HSE06-D3(BJ)//r2SCAN+rVV10 gives the reaction B2H6 → B2H5* + H* on bare (100)-oriented Si surface reconstructed into a p(2×2) pattern of tilted dimers (slab cell with a surface area of 1.18 nm²) (remark: r2SCAN+rVV10 missed its lab check on barriers; a lower path may exist; other bonds change too) a ΔE‡ (from the adsorbed state) of 0.04 eV, an E_TS relative to the separated reactants of -0.46 eV and a highest energy barrier from a minimum lying on the path itself of 0.56 eV.

rev-vdW-DF2//r2SCAN+rVV10 gives the etch step (*O)3SiF + H2O(g) → (*O)2SiF(OH) + *OH (H2O breaking the Si-O back bond) on hydroxylated α-cristobalite SiO₂(101) surface with a single-silanol density of 4.9 OH/nm² (A = 1.63 nm² per surface cell) (remark: r2SCAN+rVV10 missed its lab check on barriers; a higher saddle may lie on the way) a ΔE‡ relative to the adsorbed state of 1.69 eV, a transition state energy with respect to the separated reactants of 1.05 eV and a transition-state energy relative to the final state, E_TS − E_FS of 0.50 eV.

HSE06-D3(BJ)//r2SCAN+rVV10 predicts that the reaction N-H* + MoO2(acac)2 → N-MoO(OH)(acac)2* (MoO2(acac)2 = bis(acetylacetonato)dioxomolybdenum) on amorphous Si₃N₄ with 4.3×10¹⁴ cm⁻² NH₂ and 4.3×10¹⁴ cm⁻² NH (slab cell with a surface area of 2.33 nm²) (remark: r2SCAN+rVV10 missed its lab check on barriers; its edge-sharing tetrahedra may be unusually reactive; one patch of a glass that a learned potential made; the slab has a lower form) has a ΔE‡ (from the adsorbed state) of 1.13 eV and an E_TS relative to the separated reactants of -0.23 eV.

ωB97M-V//r2SCAN+rVV10 gives the reaction PCl3 → PCl2* + Cl* (opening one of the surface's Si-Ge bonds) on Si0.5Ge0.5(100)-(2×1), with one H on each dimer atom (1.22 nm² cell) (remark: r2SCAN+rVV10 missed its lab check on barriers; a lower path may exist; one random arrangement of the alloy) a ΔE‡ (from the adsorbed state) of 1.63 eV and an E_TS relative to the separated reactants of 1.23 eV.